Computed values

compound  space group  method  remark  highest Γ-point phonon frequency [cm⁻¹]
AlCo2Ta  P4/mmm, No. 123  DFT-r2SCAN  without LO-TO splitting  357